DFT (r2SCAN) run on low-density amorphous structure of InGaZnO4 at 5.53 grams per cubic centimetre, Zn atom (bonded to 5 O; 3.47 Å from the defect) at an O vacancy holding two H (charge +2; as one H on metal and a hydroxyl; the missing O was bonded to 2 In and 1 Zn; nearest metals In at 2.1 Å, In at 2.1 Å, Zn at 2.6 Å, Zn at 3.6 Å and Zn at 3.6 Å) (remark: not checked against measurements; a learned potential made the glass; without the cell's charged background, about 0.2 eV higher per unit of positive charge; with the core hole its sign may differ) finished: ΔE_B(Zn 1s, initial state) with respect to the pristine-film Zn average = 0.24 eV, ΔE_B(Zn 1s, initial state) with respect to the same site in the defect-free cell = 0.24 eV
DFT (r2SCAN) run on amorphous indium-zinc oxide (5:1 In:Zn), Zn atom (bonded to 4 O; 3.66 Å from the defect) at an O vacancy holding two H (charge 0; as two H on metals; the missing O was bonded to 4 In and 1 Zn; nearest metals Zn at 1.7 Å, In at 2.4 Å, In at 2.6 Å, In at 2.7 Å and In at 2.7 Å) (remark: not checked against measurements; a learned potential made the glass; with the core hole its sign may differ) finished: ΔE_B(Zn 1s, initial state) with respect to the pristine-film Zn average = -0.04 eV, ΔE_B(Zn 1s, initial state) with respect to the same site in the defect-free cell = 0.12 eV
DFT (r2SCAN) run on amorphous indium-zinc oxide (1:1 In:Zn), Zn atom (bonded to 5 O; 2.11 Å from the defect) at an O vacancy (charge +2; the missing O was bonded to 3 In and 1 Zn; nearest metals Zn at 2.1 Å, In at 2.2 Å, In at 2.5 Å, In at 2.7 Å and Zn at 3.4 Å) (remark: not checked against measurements; a learned potential made the glass; without the cell's charged background, about 0.2 eV higher per unit of positive charge; with the core hole its sign may differ) finished: ΔE_B(Zn 1s, initial state) with respect to the pristine-film Zn average = -0.04 eV, ΔE_B(Zn 1s, initial state) with respect to the same site in the defect-free cell = 0.19 eV
DFT (r2SCAN) run on amorphous In-Ga-Zn-O (In:Ga:Zn = 2:1:1), Zn atom (bonded to 3 O; to 4 O without the defect; 1.71 Å from the defect) at an O vacancy (charge 0; the missing O was bonded to 3 In and 1 Zn; nearest metals Zn at 1.7 Å, In at 1.8 Å, In at 2.2 Å, In at 2.6 Å and Zn at 3.5 Å) (remark: not checked against measurements; a learned potential made the glass; with the core hole its sign may differ) finished: ΔE_B(Zn 1s, initial state) with respect to the pristine-film Zn average = 0.80 eV, ΔE_B(Zn 1s, initial state) with respect to the same site in the defect-free cell = 1.02 eV
DFT (r2SCAN) run on amorphous In-Zn oxide (In:Zn = 1:3), Zn atom (bonded to 4 O; 2.50 Å from the defect) at interstitial H (charge +1; as a hydroxyl; nearest metals Zn at 2.4 Å, Zn at 2.5 Å, Zn at 2.6 Å, In at 2.7 Å and Zn at 2.8 Å) (remark: not checked against measurements; a learned potential made the glass; includes a lasting rearrangement of the glass; without the cell's charged background, about 0.2 eV higher per unit of positive charge; with the core hole its sign may differ) finished: ΔE_B(Zn 1s, initial state) with respect to the pristine-film Zn average = -0.03 eV, ΔE_B(Zn 1s, initial state) with respect to the same site in the defect-free cell = 0.28 eV
DFT (r2SCAN) run on amorphous In-Ga-Zn-O (In:Ga:Zn = 2:1:3), Zn atom (bonded to 4 O and 1 H; to 4 O without the defect; 1.86 Å from the defect) at interstitial H (charge -1; as H on metal; nearest metals Zn at 1.6 Å, Zn at 1.9 Å, Zn at 2.1 Å, Zn at 2.3 Å and Zn at 3.0 Å) (remark: not checked against measurements; a learned potential made the glass; usually not the lowest form at this charge; without the cell's charged background, about 0.2 eV higher per unit of positive charge; with the core hole its sign may differ) finished: ΔE_B(Zn 1s, initial state) with respect to the pristine-film Zn average = 0.11 eV, ΔE_B(Zn 1s, initial state) with respect to the same site in the defect-free cell = -0.15 eV
DFT (r2SCAN) run on amorphous gallium-zinc oxide (1:5 Ga:Zn), Zn atom (bonded to 4 O; 2.50 Å from the defect) at interstitial H (charge -1; as a hydroxyl; nearest metals Ga at 2.4 Å, Zn at 2.5 Å, Zn at 2.5 Å, Zn at 2.6 Å and Zn at 3.0 Å) (remark: not checked against measurements; a learned potential made the glass; it may ionize in a larger cell; metals trap two of the electrons, and in HSE06 such forms are almost never as stable as charge +1; includes a lasting rearrangement of the glass; without the cell's charged background, about 0.2 eV higher per unit of positive charge; with the core hole its sign may differ) finished: ΔE_B(Zn 1s, initial state) with respect to the pristine-film Zn average = -0.51 eV, ΔE_B(Zn 1s, initial state) with respect to the same site in the defect-free cell = -0.23 eV
DFT (r2SCAN) run on amorphous gallium-zinc oxide (5:1 Ga:Zn), Zn atom (bonded to 3 O and 1 H; to 4 O without the defect; 1.84 Å from the defect) at an O vacancy holding one H (charge +1; as H on metal; the missing O was bonded to 2 Ga and 2 Zn; nearest metals Ga at 1.9 Å, Zn at 2.0 Å, Zn at 2.3 Å, Ga at 2.4 Å and Ga at 3.2 Å) (remark: not checked against measurements; a learned potential made the glass; without the cell's charged background, about 0.2 eV higher per unit of positive charge; with the core hole its sign may differ) finished: ΔE_B(Zn 1s, initial state) with respect to the pristine-film Zn average = 0.11 eV, ΔE_B(Zn 1s, initial state) with respect to the same site in the defect-free cell = 0.41 eV
DFT (r2SCAN) run on amorphous In-Ga-Zn oxide (In:Ga:Zn = 5:1:6), Zn atom (bonded to 4 O; 3.86 Å from the defect) at interstitial H (charge -1; as H on metal; nearest metals Zn at 1.7 Å, Zn at 1.7 Å, Zn at 1.8 Å, In at 2.9 Å and Zn at 3.3 Å) (remark: not checked against measurements; a learned potential made the glass; usually not the lowest form at this charge; includes a lasting rearrangement of the glass; without the cell's charged background, about 0.2 eV higher per unit of positive charge; with the core hole its sign may differ) finished: ΔE_B(Zn 1s, initial state) with respect to the pristine-film Zn average = -0.05 eV, ΔE_B(Zn 1s, initial state) with respect to the same site in the defect-free cell = 0.01 eV
DFT (r2SCAN) run on amorphous indium-zinc oxide (1:5 In:Zn), Zn atom (bonded to 4 O; 1.98 Å from the defect) at an O vacancy (charge +2; the missing O was bonded to 4 Zn; nearest metals Zn at 2.0 Å, Zn at 2.4 Å, Zn at 2.4 Å, Zn at 2.5 Å and Zn at 3.2 Å) (remark: not checked against measurements; a learned potential made the glass; includes a lasting rearrangement of the glass; without the cell's charged background, about 0.2 eV higher per unit of positive charge; with the core hole its sign may differ) finished: ΔE_B(Zn 1s, initial state) with respect to the pristine-film Zn average = 0.25 eV, ΔE_B(Zn 1s, initial state) with respect to the same site in the defect-free cell = 0.34 eV
DFT (r2SCAN) run on amorphous In-Ga-Zn oxide (In:Ga:Zn = 4:2:3), Zn atom (bonded to 3 O; 3.50 Å from the defect) at an O vacancy holding one H (charge +1; as H on metal; the missing O was bonded to 2 In and 2 Zn; nearest metals Zn at 1.8 Å, Zn at 1.9 Å, In at 2.0 Å, In at 2.6 Å and In at 3.7 Å) (remark: not checked against measurements; a learned potential made the glass; without the cell's charged background, about 0.2 eV higher per unit of positive charge; with the core hole its sign may differ) finished: ΔE_B(Zn 1s, initial state) with respect to the pristine-film Zn average = 0.50 eV, ΔE_B(Zn 1s, initial state) with respect to the same site in the defect-free cell = -0.03 eV
DFT (r2SCAN) run on amorphous In-Ga-Zn-O (In:Ga:Zn = 1:1:2), Zn atom (bonded to 4 O; 2.38 Å from the defect) at interstitial H (charge -1; as a hydroxyl; nearest metals Ga at 2.3 Å, Zn at 2.4 Å, Zn at 2.5 Å, Zn at 2.5 Å and In at 3.1 Å) (remark: not checked against measurements; a learned potential made the glass; it may ionize in a larger cell; metals trap two of the electrons, and in HSE06 such forms are almost never as stable as charge +1; without the cell's charged background, about 0.2 eV higher per unit of positive charge; with the core hole its sign may differ) finished: ΔE_B(Zn 1s, initial state) with respect to the pristine-film Zn average = 0.21 eV, ΔE_B(Zn 1s, initial state) with respect to the same site in the defect-free cell = 0.36 eV
DFT (r2SCAN) run on amorphous In-Ga-Zn-O (In:Ga:Zn = 2:1:2), Zn atom (bonded to 4 O; to 5 O without the defect; 2.94 Å from the defect) at interstitial H (charge -1; as H on metal; nearest metals Ga at 1.6 Å, Ga at 2.1 Å, Zn at 2.9 Å, Ga at 3.2 Å and Ga at 3.2 Å) (remark: not checked against measurements; a learned potential made the glass; usually not the lowest form at this charge; without the cell's charged background, about 0.2 eV higher per unit of positive charge; with the core hole its sign may differ) finished: ΔE_B(Zn 1s, initial state) with respect to the pristine-film Zn average = -0.33 eV, ΔE_B(Zn 1s, initial state) with respect to the same site in the defect-free cell = -0.03 eV
DFT (r2SCAN) run on amorphous In-Ga-Zn-O (In:Ga:Zn = 3:1:2), Zn atom (bonded to 4 O; 2.48 Å from the defect) at interstitial H (charge -1; as a hydroxyl; nearest metals Zn at 2.3 Å, Zn at 2.5 Å, In at 2.6 Å, In at 2.6 Å and In at 2.9 Å) (remark: not checked against measurements; a learned potential made the glass; it may ionize in a larger cell; metals trap two of the electrons, and in HSE06 such forms are almost never as stable as charge +1; without the cell's charged background, about 0.2 eV higher per unit of positive charge; with the core hole its sign may differ) finished: ΔE_B(Zn 1s, initial state) with respect to the pristine-film Zn average = -0.03 eV, ΔE_B(Zn 1s, initial state) with respect to the same site in the defect-free cell = 0.30 eV
DFT (r2SCAN) run on amorphous indium-zinc oxide (1:2 In:Zn), Zn atom (bonded to 4 O and 1 H; to 4 O without the defect; 1.84 Å from the defect) at interstitial H (charge -1; as H on metal; nearest metals Zn at 1.6 Å, Zn at 1.8 Å, Zn at 2.3 Å, Zn at 3.1 Å and In at 3.3 Å) (remark: not checked against measurements; a learned potential made the glass; usually not the lowest form at this charge; includes a lasting rearrangement of the glass; without the cell's charged background, about 0.2 eV higher per unit of positive charge; with the core hole its sign may differ) finished: ΔE_B(Zn 1s, initial state) with respect to the pristine-film Zn average = -0.06 eV, ΔE_B(Zn 1s, initial state) with respect to the same site in the defect-free cell = 0.06 eV
DFT (r2SCAN) run on amorphous In-Ga-Zn oxide (In:Ga:Zn = 1:1:4), Zn atom (bonded to 4 O; 3.36 Å from the defect) at an O vacancy (charge 0; the missing O was bonded to 1 Ga and 3 Zn; nearest metals Zn at 1.5 Å, Ga at 1.6 Å, Zn at 2.2 Å, Zn at 2.6 Å and Zn at 2.8 Å) (remark: not checked against measurements; a learned potential made the glass; includes a lasting rearrangement of the glass; with the core hole its sign may differ) finished: ΔE_B(Zn 1s, initial state) with respect to the pristine-film Zn average = -0.20 eV, ΔE_B(Zn 1s, initial state) with respect to the same site in the defect-free cell = -0.07 eV